Computed values

Task: estimate the r2SCAN+rVV10 result for ordered Sr0.25Ca0.75Se in P6_3mc.
Answer: calculated density 4.02 g/cm³, signed distance to the hull of all other phases (positive above) 31 meV atom⁻¹ and E_coh 4.74 eV atom⁻¹

Task: estimate the r2SCAN meta-GGA result for SnGaTa in P4/nmm.
Answer: calculated density 10.59 g/cm³, E_coh 4.57 eV atom⁻¹ and electronic DOS g(E_F) 0.641 per eV per atom